{"compound": "monoclinic HfO2", "space_group": "P21/c", "system": "S on O's site next to W on Hf's site, charge -1, spin 3/2, on the O site with 3 Hf at a mean 2.08 Å, about C1 symmetry, nucleus: W with 5 O at 2.02 to 2.20 Å and 1 S at 2.29 Å, part of the defect and with the most spin", "method": "r2SCAN on HSE06 geometries", "Voronoi spin population of the atom [electrons]": 2.134}